Simulation summary

When orthorhombic Na5WO4N (100) (Cmc2_1) (terminated by 2 Na, with 2 O beneath) is calculated with r2SCAN meta-GGA, the filled surface states above valence top is 0.12 eV and the tensile surface stress averaged over directions is 0.0 N/m. We ran r2SCAN meta-GGA on tetragonal NaReO4 (101) (I4_1/a) (O-terminated, with O, Re and O beneath) and found that its filled surface states above valence top is 0.37 eV and its tensile surface stress averaged over directions is 0.5 N/m. When rock salt CaO (210) (Fm-3m) (terminated by half a layer of CaO, with CaO beneath) is calculated with r2SCAN meta-GGA, the filled surface states above valence top is 0.34 eV, the empty surface states below conduction bottom is 0.77 eV and the tensile surface stress averaged over directions is 1.0 N/m. We ran r2SCAN+U on monoclinic Sr3NiInO6 (001) (C2/c) (terminated by half a layer of Ni, with O beneath) and found that its filled surface states above valence top is 0.15 eV and its tensile surface stress averaged over directions is -0.1 N/m. When orthorhombic BiInS3 (102) (Pnma) (S-terminated, with Bi beneath) is calculated with r2SCAN+rVV10, the filled surface states above valence top is 0.16 eV, the empty surface states below conduction bottom is 0.18 eV and the tensile surface stress averaged over directions is 0.2 N/m. We ran r2SCAN meta-GGA on monoclinic Na2Si2O5 (110) (P2_1/c) (O-terminated, with Na2O3 beneath) and found that its filled surface states above valence top is 1.39 eV and its tensile surface stress averaged over directions is -0.2 N/m. We ran r2SCAN meta-GGA on orthorhombic VS (100) (Cmcm) (S-terminated, with V beneath) and found that its filled surface states above valence top is 0.10 eV, its empty surface states below conduction bottom is 0.46 eV and its tensile surface stress averaged over directions is 0.6 N/m. We ran r2SCAN meta-GGA on monoclinic CaP4O11 (001) (P2_1/c) (terminated by half a layer of O, with half a layer of O and 2 O beneath) and found that its filled surface states above valence top is 1.16 eV, its empty surface states below conduction bottom is 1.98 eV and its tensile surface stress averaged over directions is 0.1 N/m. We ran r2SCAN meta-GGA on orthorhombic SrErCuS3 (011) (Cmcm) (Cu-terminated, with S beneath) (remark: 4f levels left out) and found that its filled surface states above valence top is 0.67 eV and its tensile surface stress averaged over directions is 1.2 N/m. We ran r2SCAN meta-GGA on the (211) surface of cubic ZrO2 (Fm-3m) (ending in O (out of ZrO2) over ZrO (out of ZrO2) and ZrO2) and found that its filled surface states above valence top is 0.73 eV and its tensile surface stress averaged over directions is 4.4 N/m. When the (010) surface of CsHSO4 (P21/c) (ending in H over half a plane of O, O and CsS) is calculated with r2SCAN meta-GGA, the filled surface states above valence top is 0.18 eV and the tensile surface stress averaged over directions is 0.2 N/m. When the (10-1) surface of Bi2(SeO3)3 (P21/c) (ending in O over O and 2 Se) is calculated with r2SCAN meta-GGA, the filled surface states above valence top is 0.10 eV, the empty surface states below conduction bottom is 0.15 eV and the tensile surface stress averaged over directions is 0.3 N/m. We ran r2SCAN meta-GGA on triclinic LiReO4 (01-1) (P-1) (O-terminated, with 2 O beneath) and found that its filled surface states above valence top is 0.24 eV and its tensile surface stress averaged over directions is 0.5 N/m. When hexagonal Rb3V2Br9 (10-11) (P6_3/mmc) (Br-terminated, with Rb beneath) is calculated with r2SCAN+U+rVV10, the filled surface states above valence top is 0.13 eV and the tensile surface stress averaged over directions is -0.1 N/m. We ran r2SCAN meta-GGA on the (100) surface of Zn4B6O12Te (I-43m) (ending in half a plane of B over 2 Zn) and found that its filled surface states above valence top is 1.05 eV, its empty surface states below conduction bottom is 0.21 eV and its tensile surface stress averaged over directions is -1.6 N/m. When the (10-14) surface of C18H6Ca3O12 (R-3) (ending in O (out of CaO) over HCO (out of H2C4O), half a plane of C4O2, HC3 (out of H2C4O), Ca (out of CaO) and 2 C) is calculated with r2SCAN+rVV10, the filled surface states above valence top is 1.40 eV and the tensile surface stress averaged over directions is -0.1 N/m. When monoclinic Y2WO6 (100) (terminated by half a layer of YO2, with O beneath) is calculated with r2SCAN meta-GGA, the filled surface states above valence top is 0.22 eV and the tensile surface stress averaged over directions is 0.2 N/m. We ran r2SCAN meta-GGA on rhombohedral SrCaF4 (01-12) (R-3m) (terminated by 2 F, with SrCa beneath) and found that its filled surface states above valence top is 0.20 eV, its empty surface states below conduction bottom is 0.20 eV and its tensile surface stress averaged over directions is 1.4 N/m. We ran r2SCAN meta-GGA on monoclinic PdAu2F8 (10-1) (P2_1/c) (F-terminated, with AuF2 (out of AuF3), F (out of AuF3) and Pd beneath) and found that its filled surface states above valence top is 0.32 eV, its empty surface states below conduction bottom is 0.36 eV and its tensile surface stress averaged over directions is 0.2 N/m. We ran r2SCAN meta-GGA on tetragonal Lu2MoO6 (103) (I-42m) (O-terminated, with O and Lu beneath) and found that its filled surface states above valence top is 0.24 eV and its tensile surface stress averaged over directions is 1.8 N/m. When tetragonal Li2U3O7(PO4)2 (001) (I4_1/amd) (UO2-terminated, with 2 O beneath) is calculated with r2SCAN meta-GGA, the filled surface states above valence top is 0.23 eV and the tensile surface stress averaged over directions is 1.4 N/m. When monoclinic Bi2WO6 (20-1) (C2/m) (O-terminated, with O and Bi beneath) is calculated with r2SCAN meta-GGA, the filled surface states above valence top is 0.21 eV and the tensile surface stress averaged over directions is 0.3 N/m. When cubic Cr4GeS8 (100) (F-43m) (terminated by 2 S, with 2 S and 2 Cr beneath) is calculated with r2SCAN meta-GGA, the filled surface states above valence top is 0.12 eV and the tensile surface stress averaged over directions is 0.9 N/m. When the (110) surface of In2S3 (I41/amd) (ending in half a plane of In3S6 over In) is calculated with r2SCAN meta-GGA, the filled surface states above valence top is 0.38 eV and the tensile surface stress averaged over directions is 0.9 N/m. When monoclinic CaLa2TiO6 (10-1) (P2_1/c) (O-terminated, with O and O beneath) is calculated with r2SCAN meta-GGA, the filled surface states above valence top is 0.32 eV and the tensile surface stress averaged over directions is 1.2 N/m. When trigonal Cs2TcF6 (01-11) (P-3m1) (terminated by 2 F, with F beneath) is calculated with r2SCAN meta-GGA, the filled surface states above valence top is 0.25 eV and the tensile surface stress averaged over directions is 0.2 N/m. When cubic HfV2O7 (100) (Pa-3) (O-terminated, with V beneath) is calculated with r2SCAN meta-GGA, the filled surface states above valence top is 0.52 eV and the tensile surface stress averaged over directions is 0.4 N/m. We ran r2SCAN+rVV10 on monoclinic Al2(SO4)(OH)3Cl·6H2O (010) (C2/c) (terminated by 2 H, with 2 O beneath) and found that its filled surface states above valence top is 0.43 eV and its tensile surface stress averaged over directions is 0.4 N/m. When the (0001) surface of Ba2Zr7O16 (R-3) (ending in 3 O over 3 Zr) is calculated with r2SCAN meta-GGA, the filled surface states above valence top is 0.94 eV and the tensile surface stress averaged over directions is 3.8 N/m. When orthorhombic Y2MnS4 (100) (Cmc2_1) (Y2MnS4-terminated, with Y2MnS4 beneath) is calculated with r2SCAN meta-GGA, the filled surface states above valence top is 0.15 eV and the tensile surface stress averaged over directions is 0.6 N/m. We ran r2SCAN+U on monoclinic Ba3Zr2MoO9 (100) (C2/m) (terminated by half a layer of O, with BaZrO beneath) and found that its filled surface states above valence top is 0.40 eV and its tensile surface stress averaged over directions is -0.2 N/m. We ran r2SCAN meta-GGA on triclinic Ba3Al4O9 (001) (P-1) (AlO-terminated, with 2 O beneath) and found that its filled surface states above valence top is 0.57 eV, its empty surface states below conduction bottom is 0.21 eV and its tensile surface stress averaged over directions is 0.5 N/m.